Calculated properties

formula  space group  system  theory  remark  energy of substitution [eV]
monoclinic Sc4Te4Se  C2/m  iodine replacing tellurium (5-fold site), 1 of 12 replaced  SOGGA  doubtful: it includes the strain energy of another functional's geometry  0.24
orthorhombic In3GaAs3Sb  Pmm2  germanium replacing arsenic (next to 2 Ga and 2 In), 1 of 12 replaced  HSE06 hybrid DFT  doubtful  1.38
rhombohedral K8Na3Tl13 intermetallic  R-3m  cesium replacing potassium (12-fold site), 1 of 8 replaced  optB88-vdW  doubtful: it includes the strain energy of another functional's geometry  0.21
Ta4InC2As  P-6m2  Sb substituting for As, 1 in 4  DFT (PBEsol)  -  1.66